Computed values

Formula, Space group, Method, Remark, Bulk modulus K [GPa], measured
Ag3Zn3In, P63/m, MACE-MPA-0 (machine-learned potential), -, 75, -
rock-salt CaSe, Fm-3m, r²SCAN, -, 52, bulk modulus 49 GPa (rock-salt)
Mg2Ge2PSbAs2, C2, PET-OMat-S (machine-learned potential), -, 50, -
Ta3MnRu2, P4/mmm, GGA-PBEsol, -, 265, -
AcTlSe2, R-3m, GGA-PBEsol, -, 38, -
Sc2Ir6B, Fm-3m, HSE, -, 278, -
SnGe4C, I-4m2, PET-OMAD-S (machine-learned potential), doubtful: the cell is unstable against strain in DFT, 79, -
Ti2FeCoSb2, I-42d, PET-OMat-S (machine-learned potential), -, 125, -
Al6As5Se, C2/m, GGA-PBEsol, -, 88, -
HfNb2AlC2, P63/mmc, GGA-PBEsol, -, 201, -
La3YBi3Sb, Amm2, PET-OMat-S (machine-learned potential), -, 49, -
GdPd2Si, Pnma, SevenNet-0 (machine-learned potential), -, 118, -
CoPtNi3, I4mm, EAM (force field), -, 184, -
Ta3Cu2, I4/mmm, EAM (force field), -, 127, -
TiSnGe2O8, Immm, rigid-ion Morse (force field), -, 249, -
BaSrSnTiO6, F-43m, MACE-MPA-0 (machine-learned potential), -, 150, -
Ba3MoO6, R-3, PET-MAD-S 1.6+D3(BJ) (machine-learned potential), -, 93, -
HP3-SiS2, -, MACE-MPA-0 (machine-learned potential), -, 26, -
Zn4SSeTe2, Amm2, Stillinger-Weber (force field), -, 82, -
Cs4BeAsP, R3m, GGA-PBEsol, -, 15, -
La4Y2C3Se3, C2/m, GGA-PBEsol, -, 88, -
Ca3IrIn3Ge2, P-62m, GGA-PBEsol, -, 68, -
SnGeBi4Te8, Cm, MACE-MPA-0+D3(BJ) (machine-learned potential), -, 40, -
BaCaY4O8, F-43m, WC, -, 116, -
Sc3Hf2ZrRu3Ir3, Imm2, GGA-PBEsol, -, 197, -
Pb4Sn4Se2Te3S3, C2/m, PET-OMAD-S (machine-learned potential), -, 48, -
Mg2SbAsSe6, R3, PET-OMAD-S+D3(BJ) (machine-learned potential), -, 35, -
PbSe, P63/mmc, MACE-MPA-0 (machine-learned potential), -, 43, "PbSe (cubic, Fm-3m): bulk modulus 54 GPa (from elastic constants)"
Rb3CoH6, Fm-3m, GGA-PBEsol, -, 26, -
Au3SnSb2, Fmmm, r²SCAN, -, 84, -
Hf2Zr2S5O, Cm, MACE-MPA-0 (machine-learned potential), -, 74, -
BaSr3Pd, Pm-3m, PET-OMat-S (machine-learned potential), -, 19, -